DFT results

In₃PtSr [I4mm]
functional: DFT-r2SCAN
energy of formation: -0.66 eV/atom